With PBEsol+DMFT, we obtain for Ni7Cu in Fm-3m a maximum long-time d-shell magnetic moment in the paramagnetic phase of 0.324 μB, a largest instantaneous d-shell magnetic moment of 1.032 μB and a mass enhancement m*/m of 2.285. With PBEsol+DMFT, we obtain for LaMn2Ge2N in Cmmm, No. 65 a maximum long-time d-shell magnetic moment in the paramagnetic phase of 2.408 μB and a largest instantaneous d-shell magnetic moment of 2.857 μB. With PBEsol+DMFT, we obtain for Ti2Ag in I4/mmm, No. 139 (uniaxially strained by -2% along [100]) a maximum long-time d-shell magnetic moment in the paramagnetic phase of 0.112 μB, a largest instantaneous d-shell magnetic moment of 1.679 μB and a mass enhancement m*/m of 1.187. With PBEsol+DMFT, we obtain for Sc2MoAl3 in R-3m, No. 166 a maximum long-time d-shell magnetic moment in the paramagnetic phase of 0.178 μB, a largest instantaneous d-shell magnetic moment of 1.793 μB and a mass enhancement m*/m of 1.052. With PBEsol+DMFT, we obtain for VP (vanadium monophosphide) in I4_1md, No. 109 a maximum long-time d-shell magnetic moment in the paramagnetic phase of 0.069 μB, a largest instantaneous d-shell magnetic moment of 1.843 μB and a mass enhancement m*/m of 1.231. Calculations on NiCuTe in F-43m, No. 216 (15 GPa) with PBEsol+DMFT yield a maximum long-time d-shell magnetic moment in the paramagnetic phase of 0.036 μB, a largest instantaneous d-shell magnetic moment of 0.897 μB and a mass enhancement m*/m of 1.123. Calculations on NbAu4 in I4/m, No. 87 (uniaxially strained by -1.6% along [001]) with PBEsol+DMFT yield a maximum long-time d-shell magnetic moment in the paramagnetic phase of 0.527 μB, a largest instantaneous d-shell magnetic moment of 1.858 μB and a mass enhancement m*/m of 1.276. Calculations on VZrTa2Ge2 in I4mm, No. 107 with PBEsol+DMFT yield a maximum long-time d-shell magnetic moment in the paramagnetic phase of 0.885 μB, a largest instantaneous d-shell magnetic moment of 2.112 μB and a mass enhancement m*/m of 1.498. Calculations on HfZrTiTe6 in R3, No. 146 with PBEsol+DMFT yield a maximum long-time d-shell magnetic moment in the paramagnetic phase of 0.117 μB, a largest instantaneous d-shell magnetic moment of 1.527 μB and a mass enhancement m*/m of 1.079. With PBEsol+DMFT, we obtain for PtRu3 in Pm-3m, No. 221 a maximum long-time d-shell magnetic moment in the paramagnetic phase of 0.142 μB, a largest instantaneous d-shell magnetic moment of 1.594 μB and a mass enhancement m*/m of 1.221. With PBEsol+DMFT, we obtain for Ir2PtRhAl2 in P4mm, No. 99 a maximum long-time d-shell magnetic moment in the paramagnetic phase of 0.119 μB, a largest instantaneous d-shell magnetic moment of 1.190 μB and a mass enhancement m*/m of 1.053. With PBEsol+DMFT, we obtain for CaIrNiSi2 in I-4m2, No. 119 a maximum long-time d-shell magnetic moment in the paramagnetic phase of 0.100 μB, a largest instantaneous d-shell magnetic moment of 0.979 μB and a mass enhancement m*/m of 1.118.